First-principles data

Compound & System & Functional & Remark & Length of the shortest iridium–iridium bond [Å] & Upper end of the Ir–Ir bond-length range [Å] & Length of the Ir-Cl bond to the adsorbed species [Å] \\
\hline
adsorbate-free Ir(111) & surface Ir atom (bonded to 9 Ir, and to Cl of the adsorbate; level with the adsorbate-free surface's top heavy atom; one of 6 alike) beside the adsorbed product of the step WCl4* → WCl3* + Cl* (earlier: WCl5 dissociates at its bond to Cl), θ = 0.98 nm⁻² & r²SCAN+rVV10 & the product may have lower forms & 2.62 & 2.80 & 2.53 \\